{"formula": "HfMoS₈Sn₂", "sg": "C2/m, monoclinic", "xc": "MACE-MPA-0 (machine-learned potential)", "shear modulus (VRH average) [GPa]": 20.90, "Young's modulus E in the Hill approximation [GPa]": 52.32, "Poisson's ratio from the Hill-averaged bulk and shear moduli": 0.252, "longitudinal acoustic velocity (polycrystalline average) [km/s]": 3.694, "shear sound speed (polycrystalline) [km/s]": 2.127, "elastic Debye temperature θ_D [K]": 247.2}
{"formula": "BiSe₄Tl₂Y", "sg": "P2/m, monoclinic", "xc": "SevenNet-0 (machine-learned potential)", "shear modulus (VRH average) [GPa]": 14.34, "Young's modulus E in the Hill approximation [GPa]": 37.79, "highest Γ-point phonon frequency of the simulation cell [1/cm]": 148.1, "Poisson's ratio from the Hill-averaged bulk and shear moduli": 0.318, "longitudinal acoustic velocity (polycrystalline average) [km/s]": 2.768, "shear sound speed (polycrystalline) [km/s]": 1.430}
{"formula": "CoPd₇", "sg": "Fm3̄m, cubic", "xc": "EAM (force field)", "shear modulus (VRH average) [GPa]": 57.01, "Young's modulus E in the Hill approximation [GPa]": 156.3, "elastic stiffness constant C11 [GPa]": 245.9, "elastic stiffness constant C12 [GPa]": 179.8, "elastic stiffness constant C44 [GPa]": 82.13, "Poisson's ratio from the Hill-averaged bulk and shear moduli": 0.371}
{"formula": "Bi₂ClISe₂", "sg": "Cm, monoclinic", "xc": "PET-MAD-S 1.6+D3(BJ) (machine-learned potential)", "shear modulus (VRH average) [GPa]": 10.55, "Young's modulus E in the Hill approximation [GPa]": 26.51, "highest Γ-point phonon frequency of the simulation cell [1/cm]": 195.4, "energy of mixing ΔE_mix (reference states: BiSeI and BiSeCl, both in space group P63mc) [meV per atom]": 8.607, "Poisson's ratio from the Hill-averaged bulk and shear moduli": 0.256}
{"formula": "BGaS₄Sr", "sg": "P4/nbm, tetragonal", "xc": "PBEsol", "shear modulus (VRH average) [GPa]": 21.62, "Young's modulus E in the Hill approximation [GPa]": 55.21, "elastic stiffness constant C11 [GPa]": 62.84, "elastic stiffness constant C12 [GPa]": 25.72, "elastic stiffness constant C13 [GPa]": 19.55}
{"formula": "BaRuPb2O6", "sg": "R-3", "xc": "SevenNet-l3i5 (machine-learned potential)", "shear modulus (VRH average) [GPa]": 19.52, "Young's modulus E in the Hill approximation [GPa]": 53.79, "elastic stiffness constant C11 [GPa]": 105.5, "elastic stiffness constant C12 [GPa]": 78.53, "elastic stiffness constant C13 [GPa]": 46.72, "elastic stiffness constant C33 [GPa]": 109.4}
{"formula": "NaO₄OsRb", "sg": "I4̄, tetragonal", "xc": "PBEsol", "shear modulus (VRH average) [GPa]": 6.33, "Young's modulus E in the Hill approximation [GPa]": 16.84, "elastic stiffness constant C11 [GPa]": 31.20, "elastic stiffness constant C12 [GPa]": 7.84, "elastic stiffness constant C13 [GPa]": 11.41}
{"formula": "Al₂AsInP₂", "sg": "Imm2, orthorhombic", "xc": "PBEsol", "shear modulus (VRH average) [GPa]": 38.56, "Young's modulus E in the Hill approximation [GPa]": 98.81, "Poisson's ratio from the Hill-averaged bulk and shear moduli": 0.281, "empirically predicted hardness H_V [GPa]": 5.822, "longitudinal acoustic velocity (polycrystalline average) [km/s]": 5.835}
{"formula": "BaMgB2O5", "sg": "C2", "xc": "PBEsol", "shear modulus (VRH average) [GPa]": 25.98, "Young's modulus E in the Hill approximation [GPa]": 67.66, "Poisson's ratio from the Hill-averaged bulk and shear moduli": 0.302, "longitudinal acoustic velocity (polycrystalline average) [km/s]": 4.942, "shear sound speed (polycrystalline) [km/s]": 2.632}
{"formula": "Ge₂LaNi₂Ti", "sg": "P3̄m1, trigonal", "xc": "MACE-MPA-0 (machine-learned potential)", "shear modulus (VRH average) [GPa]": 54.36, "Young's modulus E in the Hill approximation [GPa]": 140.1, "elastic stiffness constant C11 [GPa]": 212.1, "elastic stiffness constant C12 [GPa]": 80.01, "elastic stiffness constant C13 [GPa]": 61.70, "elastic stiffness constant C33 [GPa]": 170.5}
{"formula": "AlBeCuSe₃", "sg": "Cm, monoclinic", "xc": "r2SCAN", "shear modulus (VRH average) [GPa]": 37.25, "Young's modulus E in the Hill approximation [GPa]": 95.72, "Poisson's ratio from the Hill-averaged bulk and shear moduli": 0.285, "longitudinal acoustic velocity (polycrystalline average) [km/s]": 5.170, "shear sound speed (polycrystalline) [km/s]": 2.835}
{"formula": "N₂Sr", "sg": "I4/mmm, tetragonal", "xc": "PET-OMAD-S (machine-learned potential)", "shear modulus (VRH average) [GPa]": 28.15, "Young's modulus E in the Hill approximation [GPa]": 75.39, "elastic stiffness constant C11 [GPa]": 91.28, "elastic stiffness constant C12 [GPa]": 79.89, "elastic stiffness constant C13 [GPa]": 20.92, "elastic stiffness constant C33 [GPa]": 313.4}
{"formula": "CdHg₄Se₈Zn₃", "sg": "R3m, rhombohedral", "xc": "PBEsol", "shear modulus (VRH average) [GPa]": 17.60, "Young's modulus E in the Hill approximation [GPa]": 47.69, "elastic stiffness constant C11 [GPa]": 79.58, "elastic stiffness constant C12 [GPa]": 40.34, "elastic stiffness constant C13 [GPa]": 39.61, "elastic stiffness constant C33 [GPa]": 97.11}
{"formula": "AgAu₅Pt₂", "sg": "I4/mmm, tetragonal", "xc": "EAM (force field)", "shear modulus (VRH average) [GPa]": 34.40, "Young's modulus E in the Hill approximation [GPa]": 96.88, "highest Γ-point phonon frequency of the simulation cell [1/cm]": 168.3, "energy of mixing ΔE_mix (reference states: PtAg₃ and PtAu₃, both in space group Pm3̄m) [meV per atom]": -14.50, "Poisson's ratio from the Hill-averaged bulk and shear moduli": 0.408, "longitudinal acoustic velocity (polycrystalline average) [km/s]": 3.425}
{"formula": "ScZr2ZnCu2Al3", "sg": "Amm2", "xc": "PET-OMAD-S (machine-learned potential)", "shear modulus (VRH average) [GPa]": 51.02, "Young's modulus E in the Hill approximation [GPa]": 131.7, "Poisson's ratio from the Hill-averaged bulk and shear moduli": 0.290, "longitudinal acoustic velocity (polycrystalline average) [km/s]": 5.571, "shear sound speed (polycrystalline) [km/s]": 3.028, "elastic Debye temperature θ_D [K]": 394.2}
{"formula": "HfN₂Zn", "sg": "R3̄m, rhombohedral", "xc": "PET-MAD-S 1.6 (machine-learned potential)", "shear modulus (VRH average) [GPa]": 89.95, "Young's modulus E in the Hill approximation [GPa]": 235.8, "elastic stiffness constant C11 [GPa]": 447.3, "elastic stiffness constant C12 [GPa]": 130.2, "elastic stiffness constant C13 [GPa]": 98.67, "elastic stiffness constant C33 [GPa]": 340.4}
{"formula": "Nb2WAu2", "sg": "I4/mmm", "xc": "MACE-MPA-0 (machine-learned potential)", "shear modulus (VRH average) [GPa]": 54.95, "Young's modulus E in the Hill approximation [GPa]": 147.4, "elastic stiffness constant C11 [GPa]": 248.3, "elastic stiffness constant C12 [GPa]": 154.1, "elastic stiffness constant C13 [GPa]": 134.8, "elastic stiffness constant C33 [GPa]": 145.6}
{"formula": "MoNbTaW", "sg": "F4̄3m, cubic", "xc": "PET-OMat-S (machine-learned potential)", "shear modulus (VRH average) [GPa]": 59.96, "Young's modulus E in the Hill approximation [GPa]": 165.2, "elastic stiffness constant C11 [GPa]": 341.9, "elastic stiffness constant C12 [GPa]": 166.8, "elastic stiffness constant C44 [GPa]": 46.34, "Poisson's ratio from the Hill-averaged bulk and shear moduli": 0.378, "expt.": "MoNbTaW (Im-3m): Young's modulus 220 GPa (296 K, from compression stress-strain curve, compression test)"}
{"formula": "Au₃In₂Sc₂", "sg": "R3̄m, rhombohedral", "xc": "MACE-MPA-0 (machine-learned potential)", "shear modulus (VRH average) [GPa]": 16.88, "Young's modulus E in the Hill approximation [GPa]": 46.91, "elastic stiffness constant C11 [GPa]": 111.1, "elastic stiffness constant C12 [GPa]": 66.20, "elastic stiffness constant C13 [GPa]": 51.10, "elastic stiffness constant C33 [GPa]": 86.55}
{"formula": "MgMn2Au3", "sg": "P4/mmm", "xc": "SevenNet-l3i5 (machine-learned potential)", "remark": "not the ground state; doubtful: it relaxed to a cell whose proportions differ from the given one's by over 8%", "shear modulus (VRH average) [GPa]": 11.40, "Young's modulus E in the Hill approximation [GPa]": 32.85, "elastic stiffness constant C11 [GPa]": 107.2, "elastic stiffness constant C12 [GPa]": 106.0, "elastic stiffness constant C13 [GPa]": 83.46, "elastic stiffness constant C33 [GPa]": 92.59}
{"formula": "AgBr₆Sr", "sg": "P1̄, triclinic", "xc": "PET-OMAD-S (machine-learned potential)", "shear modulus (VRH average) [GPa]": 5.59, "Young's modulus E in the Hill approximation [GPa]": 14.44, "Poisson's ratio from the Hill-averaged bulk and shear moduli": 0.291, "longitudinal acoustic velocity (polycrystalline average) [km/s]": 2.152, "shear sound speed (polycrystalline) [km/s]": 1.168, "elastic Debye temperature θ_D [K]": 119.5}
{"formula": "Al₃N₆Sc₂Y", "sg": "P3m1, trigonal", "xc": "PET-OMAD-S (machine-learned potential)", "shear modulus (VRH average) [GPa]": 149.0, "Young's modulus E in the Hill approximation [GPa]": 363.0, "elastic stiffness constant C11 [GPa]": 429.3, "elastic stiffness constant C12 [GPa]": 135.4, "elastic stiffness constant C13 [GPa]": 75.96, "elastic stiffness constant C33 [GPa]": 496.9}
{"formula": "Ni₆TaV", "sg": "Cmmm, orthorhombic", "xc": "PET-OMat-S (machine-learned potential)", "shear modulus (VRH average) [GPa]": 90.03, "Young's modulus E in the Hill approximation [GPa]": 236.2, "highest Γ-point phonon frequency of the simulation cell [1/cm]": 275.1, "energy of mixing ΔE_mix (reference states: TaNi₃ and VNi₃, both in space group I4/mmm) [meV per atom]": 13.06, "Poisson's ratio from the Hill-averaged bulk and shear moduli": 0.312, "longitudinal acoustic velocity (polycrystalline average) [km/s]": 5.650}
{"formula": "AlSi₂Zr₆", "sg": "P6̄2m, hexagonal", "xc": "PET-OMAD-S (machine-learned potential)", "shear modulus (VRH average) [GPa]": 44.09, "Young's modulus E in the Hill approximation [GPa]": 116.8, "elastic stiffness constant C11 [GPa]": 174.4, "elastic stiffness constant C12 [GPa]": 85.15, "elastic stiffness constant C13 [GPa]": 89.05, "elastic stiffness constant C33 [GPa]": 130.4}